Computed values

Sr₂BiSnO₆ [P2₁/c]
functional: DFT (r2SCAN)
6s orbital population per Bi atom (occupied states): 1.4
occupied Bi 6s band center relative to the Fermi level: -9.17 eV
6p orbital population per Bi atom (occupied states): 1.2
occupied Bi 6p band center relative to the Fermi level: -5.19 eV
5s orbital population per Sn atom (occupied states): 0.7
occupied Sn 5s band center relative to the Fermi level: -7.37 eV

NiCu2Ga8 [C2/m]
functional: DFT (r2SCAN)
volume-normalized absorption cross section of a small nanosphere in water (400–700 nm): 8.7 μm²/μm³
volume-normalized absorption cross section of a small nanosphere in water (700–1350 nm): 1.9 μm²/μm³

FrPt₂Se₃ [R-3m]
functional: r2SCAN+rVV10
me* (DOS): 1.0 m0
effective DOS Nc (T = 300 K): 2.6e+19 per cm³
gap to the next-higher conduction band: 0.53 eV
hole effective mass: 1.9 m0
hole DOS mass mdh: 7.6 m0
effective density of states in the valence band at 300 K: 5.3e+20 per cm³

Sc₂MnAlC [P4/mmm]
functional: DFT (r2SCAN)
mean interband ε″ (800–2500 nm): 20

ordered Ba₀.₅Ca₀.₅AgP [P-3m1]
functional: r2SCAN shifted to the HSE06 gap
long-wavelength index of refraction: 3.30
ion-clamped dielectric constant: 10.9
optical constant n at 589 nm: 3.99
birefringence in the long-wavelength limit: 0.374
Δn at 589 nm: 0.377
direct absorption edge (α = 1 μm⁻¹): 1.07 eV

C₁₀H₁₆ClN [P2₁]
functional: r2SCAN+rVV10
3p orbital population per Cl atom (occupied states): 5.7
centre of gravity of the occupied Cl 3p states with respect to the top of the valence band: -0.61 eV

Pd₃Bi [I4/mmm]
functional: DFT (r2SCAN)
Pd 4d partial density of states at the Fermi level per eV per Pd atom: 0.26
Bi 6s partial density of states at the Fermi level per eV per Bi atom: 0.044
Bi 6p partial density of states at the Fermi level per eV per Bi atom: 0.38

RbSH [R3m]
functional: r2SCAN+rVV10
mean Bader effective charge QB of Rb: 0.82 e
mean Bader effective charge QB of H: -0.13 e
mean Bader effective charge QB of S: -0.69 e

LaNbGa [P4/nmm]
functional: DFT (r2SCAN)
reflectance dip wavelength: 660 nm
reflectance at the dip minimum: 50 %

Li₂Mn₃SbO₈ [C2/m]
functional: r2SCAN+U
saturation magnetization: 0.30 T

La₅Mo₂O₁₂ [P1]
functional: r2SCAN+U
Pugh ratio (K/G): 2.67
compressional wave velocity: 5.79 km/s
transverse speed of sound: 2.89 km/s
mean sound speed: 3.25 km/s
Debye temperature: 387 K
amorphous limit of the lattice thermal conductivity: 1.0 W/m·K

CsNdS2 [P63/mmc]
functional: r2SCAN+rVV10
average electron effective mass: 0.53 m0

CaPt₂GaGe [P4/nmm]
functional: DFT (r2SCAN)
ε′(633 nm): -15
imaginary part of the dielectric function at 633 nm: 17

Fe₃Al₉Si [P6₃/mmc]
functional: DFT (r2SCAN)
remark: metallic, and in good metals electrons carry most of the heat
Pugh ratio (K/G): 1.38
compressional wave velocity: 7.67 km/s
transverse speed of sound: 4.65 km/s
mean sound speed: 5.14 km/s
Debye temperature: 639 K
amorphous limit of the lattice thermal conductivity: 1.6 W/m·K

KTlCdGeTe₄ [I222]
functional: r2SCAN+rVV10 shifted to the HSE06 gap
long-wavelength index of refraction: 3.07
ion-clamped dielectric constant: 9.42
optical constant n at 589 nm: 3.75
birefringence in the long-wavelength limit: 0.258
Δn at 589 nm: 0.611
direct absorption edge (α = 1 μm⁻¹): 1.68 eV

LiGaF4 [Cmmm]
functional: r2SCAN with spin–orbit coupling
r2SCAN band gap with spin-orbit coupling: 6.62 eV